First-principles data

amorphous SiO₂ surface with an OH density of 4.1 nm⁻², dimethylbis(methylcyclopentadienyl)hafnium adsorbed, cell footprint 1.45 nm² / r2SCAN+rVV10 (remark: not checked against measurements; one patch of a glass that a learned potential made; the slab has a lower form) / energy of molecular adsorption, with negative values meaning bound: -1.05 eV
bare W(110), aniline adsorbed, 1.13 nm² cell / r2SCAN+rVV10 / energy of molecular adsorption, with negative values meaning bound: -3.68 eV